At the HSE06 on r2SCAN geometries level, an O atom (neighbours Ga at 1.90 Å (which has 4 O), Zn at 2.09 Å (4 O), In at 2.14 Å (4 O), In at 2.58 Å (6 O); 4.12 Å from the defect) at an O vacancy holding one H (charge 0; as H on metal; the missing O was bonded to 1 In, 1 Ga and 1 Zn; nearest metals Zn at 1.8 Å, In at 2.4 Å, Ga at 2.8 Å, In at 3.2 Å and Zn at 3.4 Å) in amorphous InGaZnO4 with a low mass density of 5.53 g cm⁻³ (remark: not checked against measurements; a learned potential made the glass; it may ionize in a larger cell; this form is never the stable one in HSE06) shows an isotropic component of the ¹⁷O hyperfine tensor of -74.4 MHz, a ¹⁷O hyperfine principal value (smallest in magnitude) of -65.1 MHz, an oxygen-17 principal hyperfine parameter A of intermediate magnitude of -65.4 MHz and a ¹⁷O hyperfine principal value (largest in magnitude) of -92.8 MHz.
At the r2SCAN ΔSCF on r2SCAN+rVV10 geometries level, an N atom (in C4H13N2Si; bonded to 2 C and Si; accepting an H bond from O) of the adsorbed product of the step O-H* + SiH(NMe2)3 → O-SiH(NMe2)2* + HNMe2 on low-cristobalite SiO2 (101) facet terminated by single silanols at 4.9/nm² (surface concentration Γ = 0.61 nm⁻²) (remark: not checked against measurements; the product may have lower forms) shows a ΔBE(N 1s) vs. N bonded to 2 C and Si in SiH(NMe2)3(g) of 0.74 eV, an initial-state contribution to ΔEB(N 1s), referenced to the N site with one Si and 2 C neighbors in HSi[N(CH3)2]3(g) of 1.40 eV and a final-state (screening) part of the N 1s shift (relative to N bonded to 2 C and Si in gaseous SiH(NMe2)3) of -0.66 eV.
According to DD-r2SCAN, a Rh-for-Hf substitution (Rh(Hf)) in m-HfO2 (lowest-energy configuration for each charge state) (remark: not checked against measurements) has an acceptor ionization energy (−1/0) of 2.21 eV, a pressure dependence of the (0/-1) level above EV, d(ET − EV)/dP of 20 meV/GPa and a pressure coefficient of the energy separation from the (0/-1) level up to the CBM of -13 meV/GPa.
At the RPBE//r2SCAN+rVV10 level, the reaction CF3C2H4SH → C3H4F3S* + H* (by C-H scission) on bare Ru(0001) (1.01 nm² cell) (remark: not checked against measurements) shows a reaction energy to the adsorbed products relative to the separated reactants (annealed surface) of -0.57 eV.